Q: What does HSE06 on r2SCAN geometries give for an O atom (bonded to 2 Ga and 2 Zn; 3.52 Å from the defect) at interstitial H (charge -1; as a hydroxyl; nearest metals Ga at 2.4 Å, Ga at 2.5 Å, Ga at 2.6 Å, Ga at 2.6 Å and Ga at 2.9 Å) in amorphous Ga-Zn-O with Ga:Zn = 5:1 (remark: such values missed their lab check; a learned potential made the glass; metals trap two of the electrons; includes a lasting rearrangement of the glass)?
A: The ¹⁷O C_Q is 2.61 MHz.

Task: estimate the r²SCAN result for an O atom (bonded to 4 In; 2.75 Å from the defect) at interstitial H (charge -1; as a hydroxyl; nearest metals In at 2.3 Å, In at 2.6 Å, In at 2.7 Å, In at 2.9 Å and In at 3.0 Å) in amorphous form of In2O3 (remark: such values missed their lab check; a learned potential made the glass; metals trap two of the electrons, and in HSE06 such forms are almost never as stable as charge +1; includes a lasting rearrangement of the glass).
Answer: ¹⁷O C_Q -2.04 MHz and EFG asymmetry parameter η 0.57

Task: estimate the r²SCAN result for an O atom (bonded to 2 In and 2 Ga; 3.18 Å from the defect) at an O vacancy (charge 0; the missing O was bonded to 2 In and 2 Ga; nearest metals In at 1.9 Å, Ga at 1.9 Å, Ga at 2.4 Å, In at 2.4 Å and In at 3.6 Å) in amorphous In-Ga-Zn-O (In:Ga:Zn = 2:3:1) (remark: such values missed their lab check; a learned potential made the glass; the sign means little, as η is near 1).
Answer: ¹⁷O C_Q 2.57 MHz and EFG asymmetry parameter η 0.90

Q: What does HSE06 on r2SCAN geometries give for an O atom (bonded to 3 Ga; 3.16 Å from the defect) at an O vacancy holding one H (charge +1; as H on metal; the missing O was bonded to 3 Ga; nearest metals Ga at 2.0 Å, Ga at 2.1 Å, Ga at 2.2 Å, In at 3.5 Å and In at 3.7 Å) in amorphous In-Ga-O with In:Ga = 1:5 (remark: such values missed their lab check; a learned potential made the glass)?
A: The ¹⁷O C_Q is 5.66 MHz.

Task: estimate the LAK on r2SCAN geometries result for an O atom (bonded to 3 Ga; 3.91 Å from the defect) at interstitial H (charge -1; as a hydroxyl; nearest metals Ga at 2.4 Å, Ga at 2.4 Å, Ga at 2.5 Å, Ga at 3.0 Å and Ga at 3.2 Å) in amorphous form of Ga2O3 (remark: such values missed their lab check; a learned potential made the glass; metals trap two of the electrons).
Answer: ¹⁷O C_Q 5.14 MHz

Q: What does HSE06 on r2SCAN geometries give for an O atom (bonded to 3 Ga; 3.28 Å from the defect) at an O vacancy (charge +2; the missing O was bonded to 2 Ga and 1 Zn; nearest metals Zn at 1.5 Å, Ga at 2.1 Å, Ga at 2.9 Å, Zn at 3.1 Å and Ga at 3.3 Å) in amorphous Ga-Zn-O with Ga:Zn = 1:1 (remark: such values missed their lab check; a learned potential made the glass; includes a lasting rearrangement of the glass)?
A: The ¹⁷O C_Q is 5.75 MHz.

Task: estimate the HSE06 on r2SCAN geometries result for an O atom (bonded to 2 Ga and 1 Zn; to 2 Ga and 2 Zn without the defect; 2.65 Å from the defect) at an O vacancy with one H 2.1 Å away (charge -1; as H on metal; the missing O was bonded to 2 In, 1 Ga and 1 Zn; the metals nearest to the vacant site are In at 1.3 Å, In at 2.1 Å, Ga at 2.3 Å, Zn at 2.7 Å and Ga at 3.4 Å) in amorphous InGaZnO4 (cooled at 3 K/ps) (remark: such values missed their lab check; a learned potential made the glass; metals trap two of the electrons, and in HSE06 such forms are almost never as stable as charge +1).
Answer: ¹⁷O C_Q 4.79 MHz

Task: estimate the HSE06 on r2SCAN geometries result for an O atom (bonded to 3 Ga; 3.63 Å from the defect) at interstitial H (charge -1; as H on metal; nearest metals Ga at 1.5 Å, Zn at 2.4 Å, Ga at 2.5 Å, Ga at 2.9 Å and Ga at 3.3 Å) in amorphous Ga-Zn-O with Ga:Zn = 2:1 (remark: such values missed their lab check; a learned potential made the glass; usually not the lowest form at this charge).
Answer: ¹⁷O C_Q 5.29 MHz

Q: What does HSE06 on r2SCAN geometries give for an O atom (bonded to 3 In; 2.59 Å from the defect) at an O vacancy holding two H (charge 0; as two H on metals; the missing O was bonded to 4 In; nearest metals In at 1.7 Å, In at 2.4 Å, In at 2.4 Å, In at 2.8 Å and Zn at 3.7 Å) in amorphous In-Zn-O with In:Zn = 2:1 (remark: such values missed their lab check; a learned potential made the glass; includes a lasting rearrangement of the glass)?
A: The ¹⁷O C_Q is 4.65 MHz.

Task: estimate the LAK on r2SCAN geometries result for an O atom (bonded to 3 In and 1 Ga; 3.01 Å from the defect) at an O vacancy (charge +2; the missing O was bonded to 4 In; nearest metals In at 2.2 Å, In at 2.4 Å, In at 2.6 Å, In at 2.7 Å and In at 3.5 Å) in amorphous In-Ga-O with In:Ga = 2:1 (remark: such values missed their lab check; a learned potential made the glass).
Answer: ¹⁷O C_Q 2.40 MHz

Q: What does r²SCAN give for an O atom (bonded to 2 In and 1 Ga; 2.98 Å from the defect) at an O vacancy (charge 0; the missing O was bonded to 1 In, 1 Ga and 1 Zn; nearest metals Zn at 1.5 Å, Ga at 1.7 Å, In at 2.5 Å, In at 3.1 Å and Ga at 3.4 Å) in amorphous In-Ga-Zn-O (In:Ga:Zn = 3:2:1) (remark: such values missed their lab check; a learned potential made the glass)?
A: The ¹⁷O C_Q is 4.84 MHz and the EFG asymmetry parameter η is 0.46.

Task: estimate the LAK on r2SCAN geometries result for an O atom (bonded to 1 In and 3 Zn at 1.99 to 2.11 Å) in amorphous In-Zn oxide (In:Zn = 1:2) (defect-free, quenched sample 4) (remark: such values missed their lab check; a learned potential made the glass; the sign means little, as η is near 1).
Answer: ¹⁷O C_Q 2.49 MHz

Task: estimate the r²SCAN result for an O atom (bonded to 2 Ga and 2 Zn; 3.37 Å from the defect) at an O vacancy (charge +2; the missing O was bonded to 2 In, 1 Ga and 1 Zn; nearest metals In at 1.9 Å, Ga at 2.0 Å, In at 2.6 Å, In at 2.9 Å and Zn at 3.2 Å) in amorphous In-Ga-Zn-O (In:Ga:Zn = 3:1:2) (remark: such values missed their lab check; a learned potential made the glass; includes a lasting rearrangement of the glass).
Answer: ¹⁷O C_Q -3.23 MHz and EFG asymmetry parameter η 0.30

Q: What does LAK on r2SCAN geometries give for an O atom (bonded to 2 In and 1 Ga at 1.91 to 2.14 Å) in amorphous In-Ga-O with In:Ga = 1:1 (quenched sample no. 8, free of defects) (remark: such values missed their lab check; a learned potential made the glass)?
A: The ¹⁷O C_Q is 5.33 MHz.

Q: What does HSE06 on r2SCAN geometries give for an O atom (bonded to 3 Zn; to 4 Zn without the defect; 1.69 Å from the defect) at interstitial H (charge +1; as a hydroxyl; nearest metals Zn at 2.5 Å, Zn at 2.6 Å, Zn at 2.6 Å, Zn at 2.7 Å and Zn at 2.7 Å) in amorphous Ga-Zn-O with Ga:Zn = 1:5 (remark: such values missed their lab check; a learned potential made the glass; includes a lasting rearrangement of the glass)?
A: The ¹⁷O C_Q is -2.96 MHz.

Task: estimate the LAK on r2SCAN geometries result for an O atom (bonded to 3 Ga at 1.87 to 1.99 Å) in amorphous In-Ga-Zn-O (In:Ga:Zn = 1:4:1) (quenched sample no. 4, free of defects) (remark: such values missed their lab check; a learned potential made the glass).
Answer: ¹⁷O C_Q 4.55 MHz

Q: What does r2SCAN with semicore states give for an O atom (bonded to 1 In and 2 Ga at 1.84 to 2.12 Å) in amorphous In-Ga-O with In:Ga = 3:1 (quenched sample no. 8, free of defects) (remark: such values missed their lab check; a learned potential made the glass)?
A: The ¹⁷O C_Q is -5.61 MHz.

Task: estimate the LAK on r2SCAN geometries result for an O atom (bonded to 1 Ga and 2 Zn; 3.66 Å from the defect) at an O vacancy holding one H (charge -1; as H on metal; the missing O was bonded to 1 Ga and 3 Zn; nearest metals Zn at 1.5 Å, Ga at 1.7 Å, Zn at 2.0 Å, Zn at 2.3 Å and Ga at 3.4 Å) in amorphous In-Ga-Zn-O (In:Ga:Zn = 1:3:6) (remark: such values missed their lab check; a learned potential made the glass; metals trap two of the electrons, and in HSE06 such forms are almost never as stable as charge +1).
Answer: ¹⁷O C_Q 4.12 MHz

Task: estimate the r2SCAN with semicore states result for an O atom (bonded to 3 Ga at 1.87 to 1.91 Å) in amorphous In-Ga-O with In:Ga = 1:2 (quenched sample no. 5, free of defects) (remark: such values missed their lab check; a learned potential made the glass).
Answer: ¹⁷O C_Q 5.83 MHz

Q: What does r²SCAN give for an O atom (bonded to 4 Zn; 3.17 Å from the defect) at an O vacancy holding two H (charge 0; as two H on metals; the missing O was bonded to 1 Ga and 3 Zn; nearest metals Ga at 1.7 Å, Zn at 2.2 Å, Zn at 2.4 Å, Zn at 2.5 Å and Zn at 3.3 Å) in amorphous Ga-Zn-O with Ga:Zn = 1:2 (remark: such values missed their lab check; a learned potential made the glass; includes a lasting rearrangement of the glass)?
A: The ¹⁷O C_Q is -2.01 MHz and the EFG asymmetry parameter η is 0.34.

Task: estimate the HSE06 on r2SCAN geometries result for an O atom (bonded to 2 In, 1 Ga and 1 Zn; 3.21 Å from the defect) at an O vacancy with one H 3.9 Å away (charge -1; as H on metal; the missing O was bonded to 2 Ga and 1 Zn; the metals nearest to the vacant site are Ga at 1.3 Å, Ga at 2.1 Å, In at 2.1 Å, Ga at 3.3 Å and Ga at 3.4 Å) in amorphous In-Ga-Zn-O (In:Ga:Zn = 1:2:1) (remark: such values missed their lab check; a learned potential made the glass; metals trap two of the electrons, and in HSE06 such forms are almost never as stable as charge +1).
Answer: ¹⁷O C_Q -1.73 MHz

Q: What does LAK on r2SCAN geometries give for an O atom (bonded to 3 In and 1 Zn; 3.43 Å from the defect) at two interstitial H from a split H2 (charge 0; as one H on metal and a hydroxyl; the metals nearest to either H are Zn at 1.7 Å, Zn at 2.0 Å, In at 2.5 Å, In at 2.6 Å and In at 2.6 Å) in amorphous In-Ga-Zn-O (In:Ga:Zn = 5:1:3) (remark: such values missed their lab check; a learned potential made the glass)?
A: The ¹⁷O C_Q is 1.71 MHz.

Q: What does HSE06 on r2SCAN geometries give for an O atom (bonded to 1 In and 3 Zn; 3.07 Å from the defect) at an O vacancy (charge 0; the missing O was bonded to 2 In and 2 Zn; nearest metals In at 1.7 Å, Zn at 1.9 Å, Zn at 2.1 Å, In at 2.9 Å and Zn at 3.2 Å) in amorphous In-Zn-O with In:Zn = 1:5 (remark: such values missed their lab check; a learned potential made the glass; it may ionize in a larger cell)?
A: The ¹⁷O C_Q is -1.75 MHz.

Task: estimate the HSE06 on r2SCAN geometries result for an O atom (bonded to 1 In, 1 Ga and 1 Zn; 3.47 Å from the defect) at an O vacancy with one H 2.5 Å away (charge -1; as H on metal; the missing O was bonded to 2 In, 1 Ga and 1 Zn; the metals nearest to the vacant site are In at 1.8 Å, In at 1.9 Å, Ga at 2.3 Å, Zn at 2.5 Å and Zn at 3.7 Å) in amorphous In-Ga-Zn oxide (In:Ga:Zn = 1:3:2) (remark: such values missed their lab check; a learned potential made the glass; metals trap two of the electrons, and in HSE06 such forms are almost never as stable as charge +1).
Answer: ¹⁷O C_Q 5.08 MHz